Ba2Co3N2 (space group Cmce) by DFT (r2SCAN) => field gradient Vzz (Ba) -17.2 ×10²¹ V/m², field gradient's asymmetry (Ba) 0.46, quadrupole coupling size (Ba) 98.3 MHz, highest NQR line (Ba) 50.8 MHz, field gradient Vzz (N) -2.34 ×10²¹ V/m², field gradient's asymmetry (N) 0.60
ScIrZn2 (space group I4/mmm) by DFT (r2SCAN) => states at the Fermi level 0.31 per eV per atom